Calculated properties

| compound | space group | system | functional | mean lattice thermal conductivity in r2SCAN with dispersion forces at 300 K [W/(m K)] | lattice thermal conductivity in its worst direction at 300 K by the Boltzmann equation in r2SCAN [W/(m K)] | ratio of the best direction's lattice thermal conductivity to the worst's at 300 K by the Boltzmann equation in r2SCAN | mean width of the phonons, as a share of their frequency, at 300 K by the Boltzmann equation in r2SCAN [%] | share of the lattice thermal conductivity that is tunnelling between modes at 300 K by the Boltzmann equation in r2SCAN [%] |
|---|---|---|---|---|---|---|---|---|
| MoO2 | #194 | temperature: 300 | Boltzmann equation in r²SCAN+rVV10 | 144.8 | 4.02 | 53.50 | 0.36 | 0.02 |